Calculated properties

With DFT-HSE06, we obtain for a vanadium dopant on an Al site in alpha-aluminum oxide (charge +1, spin 1/2, about C1 symmetry, nucleus: O with 3 Al at 1.87 to 2.01 Å and 1 V at 1.88 Å, 1.88 Å from the atom with the most spin) an isotropic part of the ¹⁷O hyperfine tensor of 2.31 MHz, an anisotropic ¹⁷O hyperfine coupling constant b (A∥ = a + 2b) of -6.03 MHz, a ¹⁷O nuclear quadrupole coupling e²Qq/h of -1.93 MHz, an electric field gradient asymmetry parameter of 0.79, an integrated spin magnetization in the atom's Voronoi volume of 0.020 electrons and a site-projected net spin of p character (PAW sphere) of 0.005 electrons.
Calculations on a complex of a Lu dopant on a Hf site and a Ti dopant on a Hf site in monoclinic hafnia (space group P2<sub>1</sub>/c, monoclinic) (charge 0, spin 1/2, about C1 symmetry, nucleus: O with 1 Ti at 1.82 Å, 1 Hf at 2.19 Å and 1 Lu at 2.24 Å, 2.58 Å from the atom with the most spin) with DD-PBE0 on HSE06 geometries yield an isotropic part of the ¹⁷O hyperfine tensor of -14.4 MHz, an anisotropic ¹⁷O hyperfine coupling constant b (A∥ = a + 2b) of -15.4 MHz and an integrated spin magnetization in the atom's Voronoi volume of 0.094 electrons.
Calculations on La on Zr's site next to interstitial H in monoclinic ZrO2 (space group P21/c) (charge +1, spin 1/2, about C1 symmetry, nucleus: O with 1 O at 2.10 Å and 4 Zr at 2.22 to 2.45 Å, 2.1 Å from the atom with the most spin) with DD-PBE0 on HSE06 geometries (remark: a lower, rearranged state exists) yield an isotropic part of the ¹⁷O hyperfine tensor of -69.2 MHz, an anisotropic ¹⁷O hyperfine coupling constant b (A∥ = a + 2b) of -72.2 MHz, a ¹⁷O nuclear quadrupole coupling e²Qq/h of -7.08 MHz and an integrated spin magnetization in the atom's Voronoi volume of 0.448 electrons.
With DD-PBE0 on HSE06 geometries, we obtain for a complex of a Ga dopant on a Hf site and a W dopant on a Hf site in ordered Hf<sub>0.5</sub>Zr<sub>0.5</sub>O<sub>2</sub> (space group Pc, monoclinic) (polar orthorhombic phase, Hf and Zr in alternate (001) planes, charge 0, spin 1/2, about C1 symmetry, nucleus: O with 1 Ga at 2.07 Å, 2 Zr at 2.17 to 2.32 Å and 1 W at 2.21 Å, 2.21 Å from the atom with the most spin) an isotropic part of the ¹⁷O hyperfine tensor of -1.44 MHz, an anisotropic ¹⁷O hyperfine coupling constant b (A∥ = a + 2b) of -4.06 MHz, a ¹⁷O nuclear quadrupole coupling e²Qq/h of -1.91 MHz and an integrated spin magnetization in the atom's Voronoi volume of 0.029 electrons.